Calculated properties

γ-germanium nitride [Fd-3m, no. 227]
functional: PET-OMat-S (machine-learned potential)
formation energy: 0.0 eV/atom
measured: Ge3N4 (phase not stated): formation enthalpy = -61.9 kJ/mol (298 K)